Al(OH)F₂ (Cc)
functional: r2SCAN meta-GGA
density: 3.17 g/cm³
energy above competing phases: 6 meV/atom
cohesive energy: 5.04 eV/atom

Ta₃Ir₂Si₃ (Cmcm)
functional: DFT (PBE)
net magnetic moment: 0.00 μB/atom

Sc₅Mg₃Rh₂Cd₂ (F4̄3m)
functional: r2SCAN meta-GGA
density: 4.74 g/cm³
energy above competing phases: 1 meV/atom
cohesive energy: 3.67 eV/atom
states at Fermi level: 0.69 per eV per atom

LuGaO₃ (R3̄)
functional: HSE06 hybrid DFT
formation energy: -2.72 eV/atom

LiNdPb₆ (Fm3̄m)
functional: r2SCAN meta-GGA
volume: 28.9 Å³/atom

Ti3P (Pm-3n)
functional: r2SCAN meta-GGA
density: 4.92 g/cm³
cohesive energy: 4.97 eV/atom
states at Fermi level: 1.388 per eV per atom
experiment: Ti3P (P42/n): density 4.64 g/cm³ (X-ray)

HoScO₂Cl₂ (Pmma)
functional: r2SCAN+rVV10
remark: 4f moments left out
net magnetic moment: 0.00 μB/atom

Ti₂Rh₇Al₄ (R3̄m)
functional: r2SCAN meta-GGA
volume: 13.7 Å³/atom

K₅Th₂F₁₃ (Amm2), gap: HSE06, wavelength: 589, thickness: 500
functional: r2SCAN meta-GGA
theoretical Kane energy of the transition across the least direct gap: 0.19 eV

ZrTiO4 (I41/amd)
functional: DFT (PBE)
density: 4.48 g/cm³
energy above competing phases: 78 meV/atom
cohesive energy: 7.15 eV/atom
experiment: ZrTiO4 (orthorhombic, Pbcn): density 5.06 g/cm³

Zr₃Cd₂B₄ (P3̄m1)
functional: r2SCAN meta-GGA
net magnetic moment: 0.00 μB/atom

NiPtCl6 (R3)
functional: r2SCAN+rVV10
density: 4.37 g/cm³
energy above competing phases: -57 meV/atom
cohesive energy: 3.25 eV/atom

Ca₂Sb (I4/mmm)
functional: r2SCANh
net magnetic moment: 0.00 μB/atom

BaPt₂Cd₇ (P6/mmm)
functional: r2SCAN meta-GGA
volume: 22.7 Å³/atom

TaBe₂B₆ (P6₃/mmc)
functional: r2SCAN meta-GGA
density: 6.18 g/cm³
cohesive energy: 5.97 eV/atom
states at Fermi level: 0.22 per eV per atom

KZr₂Se₆ (Immm)
functional: r2SCAN+rVV10
theoretical band gap: 0.00 eV